First-principles data

3C-SiC (F-43m) by r²SCAN (remark: doubtful: it includes the strain energy of another functional's geometry) → energy relative to the R3m structure 0.12 meV/atom